With HSE06-D3(BJ)//r2SCAN+rVV10, we obtain for the reaction SiH2* → Si* + H2(g) (elimination from an adsorbed fragment; the group's H leaves with one of its own H atoms) bridging the two atoms of one dimer (Si and Si) on otherwise clean silicon (001)-(2×1) surface (surface cell area 2.36 nm²) (remark: not checked against measurements; a higher saddle may lie on the way) an activation barrier of 1.72 eV, a reverse barrier (from the adsorbed products) of 0.06 eV and an overall barrier (largest rise from any state to a later one, desorption included) of 1.73 eV.